First-principles data

We ran GGA-PBEsol on anatase (TiO2) (+1.2% uniaxial strain along [001]) and found that its energy relative to the unstrained cell is 0.511 meV/atom and its uniaxial stress, positive in tension is 1.285 GPa. We ran PBE+D3(BJ) on WMoSSe3 (space group P3m1) (-1.5% biaxial strain in the (0001) plane) and found that its hole mass (harmonic mean over directions) is 1.065 m_e, its energy relative to the unstrained cell is 6.913 meV/atom and its mean in-plane stress, positive in tension is -3.835 GPa. When BaSrHfTiO6 (space group F-43m) is calculated with GGA-PBEsol, the volume is 13.1 Å³ per atom. We ran LDA on PrOCl (space group P4/nmm) and found that its density of states within about 0.2 eV of the Fermi level is 3.366 states/eV per atom, its spin polarisation near the Fermi level is 100 % and its largest spin moment on one atom is 1.899 μB. When LiBiHfSnO6 (space group F-43m) (at 9 GPa) is calculated with r²SCAN, the lattice constant a is 7.958 Å, the density is 8.028 g/cm³, the mean distance to the nearest neighbour is 2.149 Å and the mean distance from the Sn site to its 6 nearest neighbours is 1.981 Å. When Tl2SnTe3 (orthorhombic, Pnma) is measured, the density is 7.53 g/cm³ (directly measured). When Tl2SnTe3 (space group C2/m) is calculated with rev-vdW-DF2, the lattice constant a is 24.36 Å, the lattice constant b is 4.364 Å, the lattice constant c is 8.036 Å, the density is 7.090 g/cm³, the mean distance to the nearest neighbour is 2.996 Å and the β of the conventional cell is 93.46 °. When Li2GaInO4 (space group C2/m) is calculated with PET-OMat-S (machine-learned potential), the bulk modulus is 101 GPa. We ran PET-OMat-S (machine-learned potential) on K3NaCuCl6 (space group R-3m) and found that its elastic constant C11 is 18.14 GPa, its elastic constant C12 is 14.41 GPa, its elastic constant C13 is 6.80 GPa, its elastic constant C33 is 26.08 GPa and its elastic constant C44 is -1.40 GPa.